crystal	space group	case	functional	remark	binding energy E_b (positive values indicate an attractive interaction) [eV]
hexagonal Ru	P6_3/mmc	Cu-F complex (substitutional Cu and off-center substitutional F on two Ru sites), 96-site supercell, 3.44 Å apart, on lattice sites 3.79 Å apart, sharing 2 host neighbours, F beside 3 Ru	RPBE on rescaled r2SCAN geometries	the same calculation in r2SCAN missed its lab check on indium's pairs in Cu and Ag; may include binding to the vacancy beside F	-0.002